{"formula": "Na3AlAs2", "sg": "Ibam", "xc": "r²SCAN", "shear modulus [GPa]": 15, "Young's modulus [GPa]": 38}
{"formula": "rubidium lithium fluoride Rb3LiF4", "sg": "R-3c", "xc": "r2SCAN+rVV10", "shear modulus [GPa]": 16, "Young's modulus [GPa]": 42}